According to PET-MAD-S 1.6 (machine-learned potential), monoclinic Zr6MoWN12 in Cm (under uniaxial strain of +1.5% in the [010] direction) has a V/N of 12.5 Å³ per atom.
According to HSE06+BSE, monoclinic In2Si2O7 in C2/m ((010)-plane biaxial strain: -4.5%) has a real part of the complex refractive index at 589 nm with excitonic effects of 1.849.
At the DD-r2SCANH level, trigonal Ca2TeF2 in P-3m1 ((11-20) plane strained biaxially by -1.5%, remaining dimensions unchanged) shows a calculated smallest direct gap of 3.296 eV.
At the HSE level, rhombohedral CuNbS3 in R-3 shows an onset energy of strong light absorption (abs. coeff. 10/μm) of 1.122 eV, a R(589 nm) of 54.72 %, an index of refraction n for 589 nm light of 3.355, a k (589 nm) of 3.267, an index of refraction n for 193 nm light of 1.946 and a k (193 nm) of 1.754.
According to HSE, rhombohedral RbAgF6 in R-3m (remark: doubtful: two programs disagree under PBEsol) has a calculated electronic band gap of 3.72 eV.
According to PET-OMAD-S (machine-learned potential), orthorhombic SrLaCuS3 in Cmcm has a V/N of 22.9 Å³ per atom.
At the rVV10 level, C16H30Si2 in P-1 (at 0.5 GPa) (remark: doubtful: two programs disagree under rVV10) shows an average electron effective mass of 5.44 m0.
According to r2SCAN+rVV10, triclinic C6H9N5Pd in P-1 (external pressure of 2 GPa) (remark: doubtful) has an orientationally averaged effective hole mass (harmonic average) of 2.996 m0.
According to GGA-PBEsol, Ge7Se6Te in C2/m has a calculated electronic band gap of 0.00 eV.
According to PET-MAD-S 1.6 (machine-learned potential), monoclinic Mg2Ge2P3As in C2 has a lowest optical-branch frequency at the BZ center (negative for an imaginary mode) of 101.1 1/cm.
According to LDA, cubic Mn2CuGa in F-43m has a density of states within about 0.2 eV of the Fermi energy of 0.554 states/eV per atom, an average electron speed at the Fermi level of 1.752 10⁵ m/s, a spin polarization near E_F of -42.10 % and a maximum local spin moment of 2.300 μ_B.
At the DD-r2SCANH level, tetragonal MgLi2TiS4 in I-42m shows a calculated electronic band gap of 3.85 eV.